Simulation summary

orthorhombic ordered In0.5Ga0.25Al0.25N (Amm2), uniaxial [100] strain of -0.5%; r2SCAN meta-GGA; optical transition energy (median) 6.686 eV; elastic strain energy 0.215 meV per atom; uniaxial stress (+ tensile, − compressive) -1.137 GPa
tetragonal Ta2WFe (P4/mmm), spin polarisation off; DFT (PBEsol); density of states within about 0.4 eV of the Fermi energy 0.815 states/eV per atom; relative energy vs. the run started from ferromagnetic order 38.79 meV per Fe atom
rhombohedral ordered Mg0.2Cd0.8S0.6Te0.4 (R3m); DFT-LDA (remark: doubtful: the gap is so narrow that the bands may be crossed or inverted); computed band gap 0.1 eV
monoclinic C2H4N2S2 (P2_1/c), at 3 GPa; vdW-DF2; computed minimum direct energy gap 2.136 eV
Rb2Sn2PBi (P3m1); TPSSh; computed band gap 0.3 eV
CaB2O4 (I4/m); mTASK; effective mass of electrons 1.46 m0
tetragonal Ca2CuInO3S (P4/nmm); M06-SX; computed minimum direct energy gap 2.319 eV; optical transition energy (median) 8.079 eV
monoclinic HgClI (P2_1/m); r²SCAN+rVV10; compression modulus 11 GPa
Rb2K2ZnP2 (R-3m); DFT (PBEsol) (remark: doubtful); static dielectric constant κ 9
tetragonal Hf5Ag3 (P4/mmm); DFT (PBEsol); computed band gap 0.0 eV
Au2Ge (Fm-3m); PET-OMat-S (machine-learned potential); average volume per atom 20 Å³/atom
tetragonal CuHg2AlSe4 (I-42m); DFT (PBEsol); C44 27.68 GPa; Poisson's ratio (Hill) 0.353; isotropic aggregate VP 3.589 km/s; shear sound speed (polycrystalline) 1.711 km/s; Debye temperature from elastic constants 196.2 K
BaMoPO6 (P312); WC; magnetic moment 0.1 μB/atom
monoclinic AgCuIn2Se2Te2 (C2); r2SCAN meta-GGA; computed minimum direct energy gap 0.217 eV
tetragonal HfRh4In2Si (P4/mmm); HSE06 hybrid DFT; average volume per atom 16 Å³/atom
rhombohedral Mg4Be3S6Se (R3m); DFT (PBEsol); ΔEf -1.1 eV per atom
tetragonal zirconium monosulfide (ZrS) (P4/nmm), under biaxial strain of +1.5% in the (110) plane; GFN1-xTB (tight binding); density of states within about 0.2 eV of the Fermi energy 3.845 states/eV per atom; mean carrier speed at the Fermi energy 0.755 10⁵ m/s; average in-plane normal stress (+ tensile, − compressive) 1.430 GPa
orthorhombic HgPb3Se2Te2 (Cmmm); MACE-MPA-0 (machine-learned potential); ΔEf -0.4 eV per atom
Sr2Pt4AgP3 (P-4m2); DFT (PBEsol); ΔEf -0.7 eV per atom
monoclinic K3Tl3H4F2 (C2); r2SCAN meta-GGA; average volume per atom 22 Å³/atom
Sc5Ga3N8 (C222); vdW-DF-cx (remark: doubtful: it includes the strain energy of another functional's geometry); ΔE relative to the P2/m configuration 10.11 meV per atom
trigonal Mn2Co3Ge (P-3m1); WC; density of states within about 0.2 eV of the Fermi energy 0.360 states/eV per atom; spin polarisation near the Fermi level 99.05 %; largest atomic spin magnetic moment 2.892 Bohr magnetons
tetragonal ordered Sn0.125Ge0.875 (P-4m2); r2SCAN meta-GGA; compression modulus 66 GPa
Mg2Co2Si (P4/mbm); DFT-LDA (remark: doubtful: it includes the strain energy of another functional's geometry); ΔEf -0.3 eV per atom